First-principles data

reaction MoO(acac)2(OH)* → MoO(acac)2* + OH* on Mo(321), acac: acetylacetonate
functional: harmonic transition-state theory on rev-vdW-DF2
remark: this method missed its lab check on barriers
log10 of the forward rate constant in s⁻¹ (200 °C): 9.6
log10 of the forward rate constant in s⁻¹ (300 °C): 10.1
log10 of the forward rate constant in s⁻¹ (400 °C): 10.4
log10 of the backward rate constant in s⁻¹ (300 °C, per site at unit coverages): 3.1

the reaction SiHI2* → SiI2* + H* on Si-terminated IrSi(011) (axes b < a < c)
functional: harmonic transition-state theory on rev-vdW-DF2
remark: this method missed its lab check on barriers
log10 of the forward rate constant in s⁻¹ (200 °C): 8.4
log10 of the forward rate constant in s⁻¹ (300 °C): 9.2
log10 of the forward rate constant in s⁻¹ (400 °C): 9.8
log10 of the backward rate constant in s⁻¹ (300 °C, per site at unit coverages): 6.2

reaction of adsorbed RuCl2(CO)3 with adsorbed Si(CH3)3 to form adsorbed RuCl(CO)3 and SiCl(CH3)3 on Ru(0001)
functional: harmonic transition-state theory on rev-vdW-DF2
remark: this method missed its lab check on barriers; an earlier saddle may be higher
log10 of the forward rate constant in s⁻¹ (200 °C, per site at unit coverages): -3.5
log10 of the forward rate constant in s⁻¹ (300 °C, per site at unit coverages): -0.8
log10 of the forward rate constant in s⁻¹ (400 °C, per site at unit coverages): 1.1
log10 of the backward rate constant in s⁻¹ (300 °C, per site at unit coverages): 2.5

C–H bond scission in C5H6* to give C5H5* and H* on Rh(111)
functional: harmonic transition-state theory on rev-vdW-DF2
remark: this method missed its lab check on barriers
log10 of the forward rate constant in s⁻¹ (200 °C): 11.3
log10 of the forward rate constant in s⁻¹ (300 °C): 11.6
log10 of the forward rate constant in s⁻¹ (400 °C): 11.9
log10 of the backward rate constant in s⁻¹ (300 °C, per site at unit coverages): 5.1
log10 of the reaction probability per collision from the gas (300 °C): 0.0

loss of one I atom from adsorbed AlClI3 to the Al/Co-terminated CoAl(110) surface, leaving AlClI2* and I*
functional: harmonic transition-state theory on rev-vdW-DF2
remark: this method missed its lab check on barriers; the saddle is mainly another motion than the bond's breaking
log10 of the forward rate constant in s⁻¹ (200 °C): 11.8
log10 of the forward rate constant in s⁻¹ (300 °C): 11.9
log10 of the forward rate constant in s⁻¹ (400 °C): 12.0

*Ta(CH3)3Cl2 + *AlI3 → *Ta(CH3)3Cl + *AlClI3 on Al-terminated Al3Ta(110)
functional: harmonic transition-state theory on r2SCAN+rVV10//rev-vdW-DF2
remark: the same calculation in rev-vdW-DF2 missed its lab check on barriers; an adsorbed state has a lower form, perhaps behind a barrier; no saddle was found on the path; further bonds break past the saddle
log10 of the forward rate constant in s⁻¹ (200 °C, per site at unit coverages): 7.6
log10 of the forward rate constant in s⁻¹ (300 °C, per site at unit coverages): 9.0
log10 of the forward rate constant in s⁻¹ (400 °C, per site at unit coverages): 9.9

OCH(O)NCHO(ads) → NCHO(ads) + HCOO(ads) on Cu(111)
functional: harmonic transition-state theory on rev-vdW-DF2
remark: this method missed its lab check on barriers
log10 of the forward rate constant in s⁻¹ (200 °C): 8.7
log10 of the forward rate constant in s⁻¹ (300 °C): 9.6
log10 of the forward rate constant in s⁻¹ (400 °C): 10.2
log10 of the backward rate constant in s⁻¹ (300 °C, per site at unit coverages): 3.5

cyclo[CCCH2CHCCHCH2CH]_ad + O_ad → cyclo[CCCH2CHCCCH2CH]_ad + OH_ad on the (111) surface of Ir
functional: harmonic transition-state theory on r2SCAN+rVV10//rev-vdW-DF2
remark: the same calculation in rev-vdW-DF2 missed its lab check on barriers; a much lower path may exist
log10 of the forward rate constant in s⁻¹ (200 °C, per site at unit coverages): -2.8
log10 of the forward rate constant in s⁻¹ (300 °C, per site at unit coverages): 0.1
log10 of the forward rate constant in s⁻¹ (400 °C, per site at unit coverages): 2.1
log10 of the backward rate constant in s⁻¹ (300 °C, per site at unit coverages): 0.4

reaction MoBr4* + Si* → MoBr3* + SiBr* on Mo/Si-terminated tetragonal MoSi2(110)
functional: harmonic transition-state theory on rev-vdW-DF2
remark: this method missed its lab check on barriers
log10 of the forward rate constant in s⁻¹ (200 °C, per site at unit coverages): 1.8
log10 of the forward rate constant in s⁻¹ (300 °C, per site at unit coverages): 3.8
log10 of the forward rate constant in s⁻¹ (400 °C, per site at unit coverages): 5.2
log10 of the backward rate constant in s⁻¹ (300 °C, per site at unit coverages): 10.0

H-elimination step SiH3N(C(CH3)(NCH3))(CH3)(ad) → SiH2N(C(CH3)(NCH3))(CH3)(ad) + H(ad) on the Ru/Si termination of CsCl-structure RuSi(110)
functional: harmonic transition-state theory on rev-vdW-DF2
remark: this method missed its lab check on barriers; it probably has a faster way to split; no saddle was found on the path
log10 of the forward rate constant in s⁻¹ (200 °C): 9.7
log10 of the forward rate constant in s⁻¹ (300 °C): 10.3
log10 of the forward rate constant in s⁻¹ (400 °C): 10.8
log10 of the backward rate constant in s⁻¹ (300 °C, per site at unit coverages): 8.2
log10 of the reaction probability per collision from the gas (300 °C): 0.0

loss of one H atom from adsorbed NH2 to the N/Ti-terminated TiN(100) surface, leaving NH* and H*
functional: harmonic transition-state theory on rev-vdW-DF2
remark: this method missed its lab check on barriers
log10 of the forward rate constant in s⁻¹ (200 °C): -3.4
log10 of the forward rate constant in s⁻¹ (300 °C): -0.6
log10 of the forward rate constant in s⁻¹ (400 °C): 1.3
log10 of the backward rate constant in s⁻¹ (300 °C, per site at unit coverages): 8.9

reaction SiOC(CH3)(CHC(CH3)(O))* → acac* + Si* on Si-terminated MnP-type RhSi(011) (axes b < a < c), acac: acetylacetonate
functional: harmonic transition-state theory on RPBE//rev-vdW-DF2
log10 of the forward rate constant in s⁻¹ (200 °C): 8.3
log10 of the forward rate constant in s⁻¹ (300 °C): 9.4
log10 of the forward rate constant in s⁻¹ (400 °C): 10.1
log10 of the backward rate constant in s⁻¹ (300 °C, per site at unit coverages): 12.2

elementary step SiCl3OCH3* + * → SiCl2OCH3* + Cl* on TaSi2(10-12) with Si termination
functional: harmonic transition-state theory on RPBE//rev-vdW-DF2
remark: the reactant is unbound in this method, so this means little
log10 of the forward rate constant in s⁻¹ (200 °C): 4.4
log10 of the forward rate constant in s⁻¹ (300 °C): 5.9
log10 of the forward rate constant in s⁻¹ (400 °C): 6.9

reaction Rh(acac)* → Rh(CH3C(O)CC(CH3)O)* + H* on Al/Rh-terminated RhAl(110), acac: acetylacetonate
functional: harmonic transition-state theory on rev-vdW-DF2
remark: this method missed its lab check on barriers
log10 of the forward rate constant in s⁻¹ (200 °C): 7.3
log10 of the forward rate constant in s⁻¹ (300 °C): 8.3
log10 of the forward rate constant in s⁻¹ (400 °C): 9.0
log10 of the backward rate constant in s⁻¹ (300 °C, per site at unit coverages): 7.4

reaction Ni(CH2CHCH2)(Cp)* + H* → Ni(Cp)* + CH3CHCH2* on Al/Ni-terminated NiAl(110)
functional: harmonic transition-state theory on r2SCAN+rVV10//rev-vdW-DF2
remark: the same calculation in rev-vdW-DF2 missed its lab check on barriers; the path may rise further; only an estimate, as no saddle converged
log10 of the forward rate constant in s⁻¹ (200 °C, per site at unit coverages): 3.2
log10 of the forward rate constant in s⁻¹ (300 °C, per site at unit coverages): 4.7
log10 of the forward rate constant in s⁻¹ (400 °C, per site at unit coverages): 5.7
log10 of the backward rate constant in s⁻¹ (300 °C, per site at unit coverages): -7.6

the reaction Ni(acac)* → Ni(CH3C(O)CHC(CH2)O)* + H* on Ni/Si-terminated NiSi(111), acac: acetylacetonate
functional: harmonic transition-state theory on optB88-vdW//rev-vdW-DF2
remark: the same calculation in rev-vdW-DF2 missed its lab check on barriers; the barrier may be far too high, as the path may not begin at the reactant's lowest pose
log10 of the forward rate constant in s⁻¹ (200 °C): 1.6
log10 of the forward rate constant in s⁻¹ (300 °C): 3.5
log10 of the forward rate constant in s⁻¹ (400 °C): 4.9
log10 of the backward rate constant in s⁻¹ (300 °C, per site at unit coverages): 1.8

reaction NiCp2* + H* → Ni(Cp)* + CpH* on Si-terminated NiSi2(111)
functional: harmonic transition-state theory on RPBE//rev-vdW-DF2
remark: the path may rise further; only an estimate, as no saddle converged
log10 of the forward rate constant in s⁻¹ (200 °C, per site at unit coverages): 7.0
log10 of the forward rate constant in s⁻¹ (300 °C, per site at unit coverages): 8.1
log10 of the forward rate constant in s⁻¹ (400 °C, per site at unit coverages): 8.9
log10 of the backward rate constant in s⁻¹ (300 °C, per site at unit coverages): -4.4

elementary step SiCl3* + * → SiCl2* + Cl* on Ni(111)
functional: harmonic transition-state theory on optB88-vdW//rev-vdW-DF2
remark: the same calculation in rev-vdW-DF2 missed its lab check on barriers
log10 of the forward rate constant in s⁻¹ (200 °C): 11.9
log10 of the forward rate constant in s⁻¹ (300 °C): 12.0
log10 of the forward rate constant in s⁻¹ (400 °C): 12.0
log10 of the backward rate constant in s⁻¹ (300 °C, per site at unit coverages): 7.1

the reaction Al(N(CH3)2)(CH3)* → Al(CH3)* + N(CH3)2* on Al/Sc-terminated Al3Sc(111)
functional: harmonic transition-state theory on r2SCAN+rVV10//rev-vdW-DF2
remark: the same calculation in rev-vdW-DF2 missed its lab check on barriers; the saddle has no imaginary mode on a rigid slab
log10 of the forward rate constant in s⁻¹ (200 °C): 5.8
log10 of the forward rate constant in s⁻¹ (300 °C): 7.1
log10 of the forward rate constant in s⁻¹ (400 °C): 8.1
log10 of the backward rate constant in s⁻¹ (300 °C, per site at unit coverages): 9.4

reaction Sc(CH3NC(CH3)NCH2)(Me-amd)* → Sc(Me-amd)* + CH3NC(CH3)NCH2* on Sc/Si-terminated ScSi(010) (axes c < a < b), Me-amd: N,N'-dimethylacetamidinate
functional: harmonic transition-state theory on rev-vdW-DF2
remark: this method missed its lab check on barriers; the program warned about an electronic state
log10 of the forward rate constant in s⁻¹ (200 °C): -9.7
log10 of the forward rate constant in s⁻¹ (300 °C): -5.8
log10 of the forward rate constant in s⁻¹ (400 °C): -3.1
log10 of the backward rate constant in s⁻¹ (300 °C, per site at unit coverages): 8.5

dissociation of adsorbed Al(CH3)F2 into adsorbed AlF2 and CH3 on the Al-terminated RuAl(100) surface
functional: harmonic transition-state theory on r2SCAN+rVV10//rev-vdW-DF2
remark: the same calculation in rev-vdW-DF2 missed its lab check on barriers
log10 of the forward rate constant in s⁻¹ (200 °C): -5.8
log10 of the forward rate constant in s⁻¹ (300 °C): -2.5
log10 of the forward rate constant in s⁻¹ (400 °C): -0.2
log10 of the backward rate constant in s⁻¹ (300 °C, per site at unit coverages): 7.2
log10 of the reaction probability per collision from the gas (300 °C): 0.0

reaction HMe-amd* → Me-amd* + H* on Ni-terminated δ-Ni2Si(100) (axes b < a < c), HMe-amd: N,N'-dimethylacetamidine, Me-amd: N,N'-dimethylacetamidinate
functional: harmonic transition-state theory on RPBE//rev-vdW-DF2
log10 of the forward rate constant in s⁻¹ (200 °C): 6.4
log10 of the forward rate constant in s⁻¹ (300 °C): 7.6
log10 of the forward rate constant in s⁻¹ (400 °C): 8.5
log10 of the backward rate constant in s⁻¹ (300 °C, per site at unit coverages): 6.8
log10 of the reaction probability per collision from the gas (300 °C): -5.5

the reaction Al(EtCp)Cl* → Al(EtCp)* + Cl* on Al/Ir-terminated IrAl(110)
functional: harmonic transition-state theory on RPBE//rev-vdW-DF2
log10 of the forward rate constant in s⁻¹ (200 °C): -4.0
log10 of the forward rate constant in s⁻¹ (300 °C): -1.2
log10 of the forward rate constant in s⁻¹ (400 °C): 0.7
log10 of the backward rate constant in s⁻¹ (300 °C, per site at unit coverages): -1.1

Cu(CH3C(O)CHC(CH2)O)* → Cu* + CH3C(O)CHC(CH2)O* over the Al-terminated θ-CuAl2 (001) surface
functional: harmonic transition-state theory on RPBE//rev-vdW-DF2
log10 of the forward rate constant in s⁻¹ (200 °C): 10.8
log10 of the forward rate constant in s⁻¹ (300 °C): 11.1
log10 of the forward rate constant in s⁻¹ (400 °C): 11.3

the reaction cyclo[CH2CH2CH2CH2CH2CH2]* → cyclo[CH2CH2CH2CH2CH2CH]* + H* on W(110)
functional: harmonic transition-state theory on r2SCAN+rVV10//rev-vdW-DF2
remark: the same calculation in rev-vdW-DF2 missed its lab check on barriers
log10 of the forward rate constant in s⁻¹ (200 °C): 6.9
log10 of the forward rate constant in s⁻¹ (300 °C): 7.9
log10 of the forward rate constant in s⁻¹ (400 °C): 8.6
log10 of the backward rate constant in s⁻¹ (300 °C, per site at unit coverages): 2.8
log10 of the reaction probability per collision from the gas (300 °C): -0.7

surface reaction chain-C6(ads) → CCCCC(ads) + C(ads) on the Si-terminated (10-12) surface of NbSi2, chain-C6: a chain of bare carbon atoms
functional: harmonic transition-state theory on rev-vdW-DF2
remark: this method missed its lab check on barriers; the surface itself rearranges
log10 of the forward rate constant in s⁻¹ (200 °C): -7.6
log10 of the forward rate constant in s⁻¹ (300 °C): -3.9
log10 of the forward rate constant in s⁻¹ (400 °C): -1.2
log10 of the backward rate constant in s⁻¹ (300 °C, per site at unit coverages): 1.5

reaction Ti(C6H6)2* → Ti(cyclo[CCHCHCHCHCH])(C6H6)* + H* on Si-terminated C54-TiSi2(111) precovered with 15.4 Si per nm², periodic surface cell of 1.82 square nanometres
functional: harmonic transition-state theory on r2SCAN+rVV10//rev-vdW-DF2
remark: the same calculation in rev-vdW-DF2 missed its lab check on clean surfaces' barriers; the surface itself rearranges; the barrier may be too high, as the path starts above the reactants' lowest state; the layer is metastable; the barrier may be too low, as DFT didn't follow the whole path
log10 of the forward rate constant in s⁻¹ (200 °C): 5.8
log10 of the forward rate constant in s⁻¹ (300 °C): 7.0
log10 of the forward rate constant in s⁻¹ (400 °C): 7.8

elementary step CNH* + * → CN* + H* on Mo3Si(110) with Si termination
functional: harmonic transition-state theory on RPBE//rev-vdW-DF2
log10 of the forward rate constant in s⁻¹ (200 °C): 2.2
log10 of the forward rate constant in s⁻¹ (300 °C): 3.8
log10 of the forward rate constant in s⁻¹ (400 °C): 5.0
log10 of the backward rate constant in s⁻¹ (300 °C, per site at unit coverages): 10.4

the reaction CH2OH* → CHOH* + H* on Co/Si-terminated CoSi2(110)
functional: harmonic transition-state theory on optB88-vdW//rev-vdW-DF2
remark: the same calculation in rev-vdW-DF2 missed its lab check on barriers
log10 of the forward rate constant in s⁻¹ (200 °C): 5.6
log10 of the forward rate constant in s⁻¹ (300 °C): 7.0
log10 of the forward rate constant in s⁻¹ (400 °C): 8.0
log10 of the backward rate constant in s⁻¹ (300 °C, per site at unit coverages): 8.6

elementary step CHCHCCHCHC* + * → CCHCHCCHC* + H* on Co(0001)
functional: harmonic transition-state theory on rev-vdW-DF2
remark: this method missed its lab check on barriers
log10 of the forward rate constant in s⁻¹ (200 °C): 9.0
log10 of the forward rate constant in s⁻¹ (300 °C): 9.8
log10 of the forward rate constant in s⁻¹ (400 °C): 10.3
log10 of the backward rate constant in s⁻¹ (300 °C, per site at unit coverages): 9.0

the reaction SiH2Cl2* → SiHCl2* + H* on Si-terminated tetragonal WSi2(112)
functional: harmonic transition-state theory on r2SCAN+rVV10//rev-vdW-DF2
remark: the same calculation in rev-vdW-DF2 missed its lab check on barriers
log10 of the forward rate constant in s⁻¹ (200 °C): 9.5
log10 of the forward rate constant in s⁻¹ (300 °C): 9.9
log10 of the forward rate constant in s⁻¹ (400 °C): 10.1
log10 of the backward rate constant in s⁻¹ (300 °C, per site at unit coverages): -1.9
log10 of the reaction probability per collision from the gas (300 °C): -2.7